First-principles data

Calculations on the gas-phase ligand exchange Al(CH3CH(CH3)O)(CH3)2 + GeH4 → AlH(CH3CH(CH3)O)(CH3) + GeH3CH3 with ωB97X-D3(BJ) yield a Al-C distance (reacting bond in the first reactant) of 1.95 Å, a Al-C Mayer bond order (reacting bond in the first reactant) of 1.08, a Hirshfeld charge on the Al in the first reactant of 0.61 e, a Ge-H distance (reacting bond in the second reactant) of 1.53 Å, a Ge-H Mayer bond order (reacting bond in the second reactant) of 0.96 and a Hirshfeld charge on the Ge in the second reactant of 0.24 e. Calculations on an intermediate of the gas-phase ligand exchange MgCp2 + AlH3 → MgHCp + AlH2Cp (singlet, with both the old and the new bonds) with ωB97X-D3(BJ) yield a Al-C distance (bond that the reaction forms) of 2.13 Å and a Al-C Mayer bond order (bond that the reaction forms) of 0.68.